Within harmonic transition-state theory on optB88-vdW//rev-vdW-DF2, the elementary step (CH₃)₂NNH₂* → N(CH₃)₂* + NH₂* on Ru(0001) at an F precoverage of 11.8 nm⁻² (in-plane cell area 1.02 nm²) (remark: the same calculation in rev-vdW-DF2 missed its lab check on clean surfaces' barriers; the barrier may be too high, as the path starts above the reactants' lowest state; may be too fast, as any rise to the separated fragments isn't counted) is found to have a log10(kf/s⁻¹) at 200 °C of -5.2, a log10(kf/s⁻¹) at 300 °C of -2.2 and a log10(kf/s⁻¹) at 400 °C of 0.0.
Vacancies created by randomly removing La atoms in LaAl₂ (space group Fd3̄m) (18% of La sites, equivalent to 5.9 per 100 total lattice sites) was studied in r²SCAN on PBEsol geometries, where its approximate La share of the projected DOS at the Fermi level equals 69 % and its approximate Al share of the projected DOS at the Fermi level equals 31 %.
A Ga atom (bonded to 5 O; 3.99 Å from the defect) at an O vacancy (charge 0; the missing O was bonded to 3 Ga; nearest metals Ga at 1.6 Å, Ga at 1.7 Å, Ga at 2.1 Å, Zn at 2.8 Å and Ga at 3.0 Å) in gallium zinc oxide (amorphous, 5 Ga per 1 Zn) was studied in HSE06 on r²SCAN geometries (remark: such values missed their lab check; a learned potential made the glass), where its C_Q(⁷¹Ga) equals -17.1 MHz.
Rh substituting for Mg (RhMg) in rock-salt magnesium oxide (most stable configuration of each charge state) was studied in r2SCAN (remark: not checked against measurements), where its principal value of the isotropic elastic dipole tensor, P, for q = +1 and EF = E_VBM (positive = expansive) equals 1.2 eV.